Computed values

AlRuCoTa (F-43m) / r2SCAN + SOC / magnetic anisotropy constant K: -1.08 MJ/m³ / magnetic anisotropy energy (MAE): -0.37 meV per magnetic atom
Y3Sc3RuBi2 (P-62m) / r2SCAN+rVV10 / DOS at EF: 0.78 per eV per atom
InTi6Ge (Amm2) / DFT-r2SCAN / shortest Ti–Ti distance: 2.74 angstrom / nearest-neighbour Ti–Ge distance: 2.81 angstrom / nearest-neighbour Ti–In distance: 2.83 angstrom
Cu4Er3Ge4 (Immm) / DFT-r2SCAN / average imaginary part of the interband relative permittivity (800–2500 nm): 18
Cr2YLuO8 (F222) / r2SCAN+U / electric field gradient (EFG) Vzz at lutetium nuclei: 6.27 ×10²¹ V/m² / ηQ(Lu): 0.43 / absolute value of the nuclear quadrupole coupling constant of lutetium: 529 MHz / position of the highest-frequency peak in the lutetium NQR spectrum: 111 MHz / electric field gradient (EFG) Vzz at yttrium nuclei: 3.73 ×10²¹ V/m² / ηQ(Y): 0.50
ZrSc2LaO (P4/mmm) / DFT-r2SCAN / nearest-neighbour Sc–O distance: 2.21 angstrom / nearest-neighbour La–O distance: 2.62 angstrom / nearest-neighbour La–Zr distance: 3.13 angstrom
CoMgLa2Ba (P4/mmm) / DFT-r2SCAN / dip position in the reflection spectrum: 560 nm / reflectance at the dip: 53 %
SnPt6Pd (P4/mmm) / DFT-r2SCAN / resistivity–mean free path product along the worst axis: 8.06 ×10⁻¹⁶ Ω m²